Calculated properties

## 3-hexyne adsorbed on Co(0001), with a full layer of H in fcc hollows, coverage 1.19 per nm², reacted: C6H12 (with H2 from the surface, unbound)
r²SCAN+rVV10 results
remark: not checked against measurements; other products may be lower
reaction energy for chemisorption from the gas, with reaction at the surface (negative = exothermic): -2.05 eV

## m-ZrO2(-111) hydroxylated with 4.5 bridging OH nm⁻², tetrakis(dimethylamido)hafnium adsorbed on a full inhibitor layer of (dimethylamino)trimethylsilane (bound by SiMe3(NMe2) + H* → SiC3H9* + C2H7N; 3.0 per nm²), 1.33 nm² cell
transition-state theory on ωB97M-V//r²SCAN+rVV10 results
remark: not checked against measurements; with estimated vibrations
log10(k_des/s⁻¹) for molecular desorption at 150 °C: 11.1
log10(k_des/s⁻¹) for molecular desorption at 250 °C: 12.6